Simulation summary

## Cd1 Cu4 O8 Zn1 (#82), temperature: 900, bands: hse06, carriers: electrons, doping: 19
AMSET without the carriers' screening of phonons (r²SCAN's bands fitted to HSE06's, with spin-orbit coupling) results
Seebeck coefficient calculated with AMSET at 900 K and an electron concentration of 10¹⁹ cm⁻³: -520 μV K⁻¹
peak n-type thermoelectric power factor S²σ at 900 K from AMSET: 7.7 μW/(cm K²)
maximum n-type power factor along the best axis at 900 K (AMSET): 8.2 μW/(cm K²)
n-type power factor anisotropy at 900 K (AMSET, best-axis peak over worst-axis value at the same doping): 1.1
zT_max (n-type, 900 K, assumed κ_lat): 0.53

## 2H-WTe2 (P63/mmc), temperature: 900, bands: hse06, carriers: electrons, doping: 19
AMSET without the carriers' screening of phonons (r²SCAN's bands fitted to HSE06's, with spin-orbit coupling) results
Seebeck coefficient calculated with AMSET at 900 K and an electron concentration of 10¹⁹ cm⁻³: -529 μV K⁻¹
peak n-type thermoelectric power factor S²σ at 900 K from AMSET: 128.4 μW/(cm K²)
maximum n-type power factor along the best axis at 900 K (AMSET): 173.8 μW/(cm K²)
n-type power factor anisotropy at 900 K (AMSET, best-axis peak over worst-axis value at the same doping): 4.6
zT_max (n-type, 900 K, assumed κ_lat): 4.60